DFT results

At the HSE06 level, ScOI (P6cc) shows an E_f of -2.64 eV atom⁻¹. At the r²SCAN level, TlY7N7 (P4/mmm, #123) shows an E_f of -1.74 eV atom⁻¹. At the r2SCAN+rVV10 level, SrSnF4 (Pcca, #54) shows an E_f of -3.37 eV atom⁻¹. At the HSE06 level, Sc13NbGe7Se7 (R3, #146) shows an E_f of -1.30 eV atom⁻¹. At the HSE06+D3 level, GaNHF (P-3m1) shows an E_f of -1.07 eV atom⁻¹. At the r2SCAN+rVV10 level, Ba3GeO (Pbcm, #57) shows an E_f of -1.56 eV atom⁻¹. According to r²SCAN, Rb2O2 (Immm) has an E_f of -1.12 eV atom⁻¹. Experimentally, Rb2O2 (Immm) has a formation enthalpy of -472 kJ/mol (298 K). According to r²SCAN, Sc4ON3 (Pm-3m, #221) has an E_f of -2.50 eV atom⁻¹. According to r2SCAN+rVV10, AgGa5Se8 (P1, #1) has an E_f of -0.64 eV atom⁻¹. According to r2SCAN+rVV10, Ra3SnO (Pm-3m, #221) has an E_f of -1.48 eV atom⁻¹. At the r2SCAN+rVV10 level, Li2H4TeO6 (C2/c, #15) shows an E_f of -1.44 eV atom⁻¹. At the r2SCAN+rVV10 level, potassium bismuthate (KBiO3) (R-3c, #167) (treated as non-magnetic) shows an E_f of -1.34 eV atom⁻¹.